Calculated properties

orthorhombic W3V (#63); MACE-MPA-0 (machine-learned potential); lowest optical phonon at the zone centre (negative if imaginary): 122.3 cm⁻¹
Ca3Al2O6 (I4/mmm); GGA-PBEsol; lowest optical phonon at the zone centre (negative if imaginary): 124.5 cm⁻¹; mean electronic relative permittivity: 3.687; long-wavelength refractive index (mean over directions): 1.920; birefringence (extraordinary less ordinary index): 0.031 [observed: Ca3Al2O6 (cubic, Pa-3): refractive index = 1.71 (clinker mineral)]
orthorhombic MgPtO3 (#63); GGA-PBEsol; lowest optical phonon at the zone centre (negative if imaginary): 88.78 cm⁻¹; mean electronic relative permittivity: 7.101; long-wavelength refractive index (mean over directions): 2.665
cubic MgCu4Tl (#216); r²SCAN; lowest optical phonon at the zone centre (negative if imaginary): 92.79 cm⁻¹
cubic Mg3Lu (#225); GGA-PBEsol; lowest optical phonon at the zone centre (negative if imaginary): 155.8 cm⁻¹
trigonal RaCd2Sb2 (#164), at 4 GPa; GGA-PBEsol; lowest optical phonon at the zone centre (negative if imaginary): 41.28 cm⁻¹
rhombohedral CaCu4As2 (#166); GGA-PBEsol; lowest optical phonon at the zone centre (negative if imaginary): 70.62 cm⁻¹
tetragonal YNi2Si2 (#139), +2% biaxial strain in the (110) plane; HSE06; lowest optical phonon at the zone centre (negative if imaginary): 119.0 cm⁻¹
hexagonal Mo2P3 (#187), +2.25% biaxial strain in the (0001) plane; HSE06; lowest optical phonon at the zone centre (negative if imaginary): 147.1 cm⁻¹
AgInTe2 (I-42d), -2.4% biaxial strain in the (100) plane; MACE-MPA-0 (machine-learned potential); lowest optical phonon at the zone centre (negative if imaginary): 27.05 cm⁻¹
cinnabar mercury telluride, -1% biaxial strain in the (11-20) plane; HSE06; lowest optical phonon at the zone centre (negative if imaginary): 17.30 cm⁻¹
cubic Pd7Ag (#225); HSE12s; lowest optical phonon at the zone centre (negative if imaginary): 92.25 cm⁻¹
Rb3TaS2Se2 (Fmm2); GGA-PBEsol; lowest optical phonon at the zone centre (negative if imaginary): 41.27 cm⁻¹; mean electronic relative permittivity: 3.897; long-wavelength refractive index (mean over directions): 1.974
NbRhCo4 (F-43m); r²SCAN; lowest optical phonon at the zone centre (negative if imaginary): 111.3 cm⁻¹
Pb2SBr2 (R-3m); LDA; lowest optical phonon at the zone centre (negative if imaginary): 46.35 cm⁻¹
trigonal ZrSn3S7Se (#156); r²SCAN+rVV10; lowest optical phonon at the zone centre (negative if imaginary): 17.65 cm⁻¹
cubic Cu3AsSe4 (#215), at 0.5 GPa; GGA-PBEsol; lowest optical phonon at the zone centre (negative if imaginary): 58.76 cm⁻¹
rhombohedral Hg2Zn3SSe4 (#160), +2.4% biaxial strain in the (11-20) plane; PET-OMAD-S (machine-learned potential); lowest optical phonon at the zone centre (negative if imaginary): 20.67 cm⁻¹
tetragonal Ti3C2N (#139); SevenNet-l3i5 (machine-learned potential); lowest optical phonon at the zone centre (negative if imaginary): 198.6 cm⁻¹
white tin (tin), -3.6% uniaxial strain along [100]; PET-OMat-S (machine-learned potential); lowest optical phonon at the zone centre (negative if imaginary): 54.92 cm⁻¹
tetragonal Fr2AuCl5 (#123), on the lattice of Fr2CuCl5; r²SCAN; lowest optical phonon at the zone centre (negative if imaginary): 38.33 cm⁻¹
rhombohedral ordered K0.5Li0.5F (#166); GGA-PBEsol (remark: doubtful: two programs disagree under PBEsol); lowest optical phonon at the zone centre (negative if imaginary): 44.77 cm⁻¹
Pd10ZnAg (C2/m); MACE-MPA-0 (machine-learned potential); lowest optical phonon at the zone centre (negative if imaginary): 80.19 cm⁻¹
orthorhombic Nb3WSn2 (#38); GGA-PBEsol; lowest optical phonon at the zone centre (negative if imaginary): 98.05 cm⁻¹
zinc-blende boron phosphide (#216), -1% uniaxial strain along [110]; GGA-PBEsol; lowest optical phonon at the zone centre (negative if imaginary): 810.8 cm⁻¹; mean electronic relative permittivity: 9.337; long-wavelength refractive index (mean over directions): 3.056 [observed: unstrained BP (F-43m): refractive index = 3.1 (at 589 nm); unstrained BP (zincblende, F-43m): electronic permittivity = 8.6]
trigonal Hf3PtS3Se5 (#156); rVV10; lowest optical phonon at the zone centre (negative if imaginary): 16.55 cm⁻¹
rhombohedral potassium niobate (#160); GGA-PBEsol; lowest optical phonon at the zone centre (negative if imaginary): 176.7 cm⁻¹; mean electronic relative permittivity: 5.524; long-wavelength refractive index (mean over directions): 2.350; birefringence (extraordinary less ordinary index): -0.091 [observed: KNbO3 (Amm2): electronic permittivity = 4.69, refractive index = 2.33 (at 633 nm); KNbO3 (orthorhombic, Amm2): size of the birefringence = 0.1323 (single crystal, at 1064 nm)]
trigonal Sr3Ag2Mg2P4 (#164), -1% biaxial strain in the (10-10) plane; PET-OMAD-S (machine-learned potential); lowest optical phonon at the zone centre (negative if imaginary): 57.52 cm⁻¹
CsRbMg2Bi2 (P4mm); HSE06; lowest optical phonon at the zone centre (negative if imaginary): 48.91 cm⁻¹
tetragonal HfZr2Ru3 (#123), -4.5% uniaxial strain along [001], other dimensions held; MACE-MPA-0 (machine-learned potential); lowest optical phonon at the zone centre (negative if imaginary): 74.90 cm⁻¹
orthorhombic indium phosphate (#65); GGA-PBEsol (remark: doubtful: two programs disagree under PBEsol); lowest optical phonon at the zone centre (negative if imaginary): -51.24 cm⁻¹
tetragonal SrNi2As2 (#139), -1.5% biaxial strain in the (100) plane; HSE12s; lowest optical phonon at the zone centre (negative if imaginary): 46.95 cm⁻¹